Calculated properties

SnGeSb4Te8 in R-3m was studied in rVV10, where its shear modulus (Hill average) equals 22.33 GPa, its Young's modulus (Hill average) equals 55.50 GPa, its elastic constant C11 equals 74.06 GPa, its elastic constant C12 equals 18.51 GPa and its elastic constant C13 equals 24.60 GPa.

Within MACE-MPA-0 (machine-learned potential), Zn3V in Pm-3m is found to have an energy of formation of -0.03 eV/atom.

HgCd5S6 in Cm (under biaxial strain of +1% in the (001) plane) was studied in AM05, where its calculated smallest direct gap equals 0.898 eV.

HgSrBaAs2 in P3m1 (ε_[1-100] = +4.5%, uniaxial) was studied in PBEsol, where its energy relative to the unstrained cell equals 7.666 meV/atom and its uniaxial stress, positive in tension equals 1.837 GPa.